[rev-vdW-DF2] ordered MoTe1.75Se0.25 [Cm], under biaxial strain of -1.2% in the (100) plane (remark: doubtful): electron effective mass = 0.48 mₑ
[PBEsol] Fr3KBr4 [Cmmm], +1.5% uniaxial strain along [010]: electron effective mass = 0.34 mₑ
[HSE06+D3] C8H9NOS [P-1]: electron effective mass = 3.64 mₑ
[rSCAN] VTlF8 [Amm2]: electron effective mass = 0.59 mₑ
[WC] Pb3MoO6 [C2/m], -2% biaxial strain in the (001) plane: electron effective mass = 0.64 mₑ
[HSE06] BaHfSb2O8 [P-3m1]: electron effective mass = 0.44 mₑ
[r2SCAN+D4] C4H8N10S8 [P-1] (remark: doubtful): electron effective mass = 1.97 mₑ
[GLLB-SC] C2HgN2Se2 [C2/m], at 0.5 GPa: electron effective mass = 0.72 mₑ
[LDA] C6H3F3 [C2/c]: electron effective mass = 2.92 mₑ
[PBEsol] perovskite potassium metatantalate, under biaxial strain of +2% in the (110) plane: electron effective mass = 0.41 mₑ [experiment: unstrained KTaO3 (perovskite, Pm-3m): electron mass 0.8 m_e (density-of-states, Seebeck coefficient)]
[PBEsol+D3] AlAu2BSe4 [I-4]: electron effective mass = 0.07 mₑ
[r2SCAN] ordered In0.6Al0.4P [R3m], under biaxial strain of -3% in the (11-20) plane: electron effective mass = 0.40 mₑ